Computed values

LAK on r2SCAN geometries gives a Ga atom (bonded to 4 O; 3.93 Å from the defect) at an O vacancy (charge +2; the missing O was bonded to 2 In and 1 Ga; nearest metals In at 2.3 Å, In at 2.5 Å, Ga at 3.0 Å, In at 3.2 Å and Ga at 3.4 Å) in amorphous InGaZnO4 (remark: such values missed their lab check; a learned potential made the glass) a ⁷¹Ga NMR quadrupolar coupling parameter C_Q of 16.4 MHz.